Simulation summary

bare α-quartz SiO2(0001), closed by siloxane bridges, reaction Sn(NMe2)4 → Sn(NMe2)3* + NMe2* (dissociative adsorption), 1.44 nm² cell
functional: HSE06-D3(BJ)//r2SCAN+rVV10
remark: not checked against measurements; another bond may react more easily; may be largely strain
reaction energy from separated reactants to product: 2.58 eV

a-InGaZnO4 obtained at a quenching rate of 3 K ps⁻¹, O atom (bonded to 1 In, 1 Ga and 1 Zn at 1.82 to 2.07 Å) (the lower in coupling of 2 such), defect-free, quenched sample 6
functional: LAK on r2SCAN geometries
remark: such values missed their lab check; a learned potential made the glass
¹⁷O quadrupole coupling constant (C_Q): 4.29 MHz

AlCl3 adsorbed on the Al-terminated RuAl(100) surface pre-covered by 16.7 O nm⁻², 1.07 nm² cell
functional: rev-vdW-DF2
remark: the surface itself rearranges; the layer rearranges into a lower form than its reference; it may split as it lands; the layer has a lower arrangement that the search missed
net QTAIM charge on the adsorbate: 0.03 e
ΔWF on adsorption: 0.12 eV
wavenumber of the stiffest harmonic adsorbate mode: 588 cm^-1

dissociation of adsorbed (CH3)3CNH2 into adsorbed CH3C(CH2)(CH3)NH2 and H on CH2CHCH2-precovered Mo(110) (2.7 CH2CHCH2 per nm²), 1.12 nm² cell
functional: harmonic transition-state theory on RPBE//rev-vdW-DF2
remark: any barrier to entering the layer is left out; may be too fast, as any rise to the separated fragments isn't counted
log10 of the reactive sticking coefficient at 300 °C, neglecting site blocking by the layer: -15.7